DFT results

[rVV10] SnPt2Se6 (tin platinum selenide) (space group C2/m) (remark: doubtful: the gap is so narrow that the bands may be inverted): reciprocal of the direction-averaged inverse hole effective mass = 0.307 m0